DFT results

[MACE-MPA-0 (machine-learned potential)] NaLiTa2O6 (Cmmm): G_Hill = 104.0 GPa, isotropic Young's modulus in the Voigt–Reuss–Hill (VRH) scheme = 251.5 GPa, ω_max(Γ) of the simulation cell = 895.7 cm-1
[PBE] zinc-blende gallium bismuthide (F-43m), neutral Bi self-interstitial, 32-atom simulation cell: density of electronic states g(E) within roughly 0.4 eV on either side of the Fermi level = 0.176 states/eV per atom
[PBEsol] ZrGa2 (Cmmm), Zn incorporated on the Ga sublattice (site 2 of 3), with 12.5% zinc: density of electronic states g(E) within roughly 0.4 eV on either side of the Fermi level = 0.413 states/eV per atom
[PBEsol+D3] In3GaO6 (R3), neutral In vacancy (site 1 of 3), 40-atom cell: M_tot per cell = 3 μ_B, maximum site-projected spin moment = 0.440 μ_B
[PBEsol+D3(BJ)] 1T-SnSSe, freestanding sheet, 2 monolayers: calculated E_g^dir = 1.190 eV
[PBEsol] CoPt3Ni2 (P4/mmm): density of electronic states g(E) within roughly 0.4 eV on either side of the Fermi level = 1.346 states/eV per atom, spin polarization ratio near the Fermi energy = -39.50 %, maximum site-projected spin moment = 1.878 μ_B
[PBEsol] Zn4Te2SSe (Amm2): polycrystalline longitudinal sound velocity = 4.204 km s⁻¹, transverse elastic wave velocity in the polycrystal = 2.236 km s⁻¹, elastic Debye temperature θ_D = 257.1 K
[SevenNet-l3i5 (machine-learned potential)] LiAgCl2 (I41/amd), Ni substituting for Ag, 1 in 8: substitutional energy = 0.7 eV
[PBEsol] TaVO5 (P21/m), N substituting for O (next to 1 V), 5% N: M_tot per cell = 1.001 μ_B, maximum site-projected spin moment = 0.231 μ_B
[LDA] silica (C2221), (110) surface plane, 4.4 Å thick (remark: doubtful: it includes the strain energy of another functional's geometry): γ_surf = 0.7 J m⁻² [observed: SiO2 (amorphous): mean surface energy 0.259 J/m² (296 K, surface in air, HF solution calorimetry)]
[r2SCAN] ordered In0.5Al0.5N (R3m), (11-20) surface plane, 9.9 Å thick: average nearest-neighbor distance ⟨d_NN⟩ = 1.915 Å, geometric slab thickness excluding atomic radii = 8.703 Å, shortest interatomic contact = 1.804 Å
[r2SCAN+D3(BJ)] magnesium metasilicate, (100)-oriented slab, about 12 Å thick, orientation given in the ordered crystal's axes, with selenium in place of the outermost oxygen: E_vac − E_CBM = 2.9 eV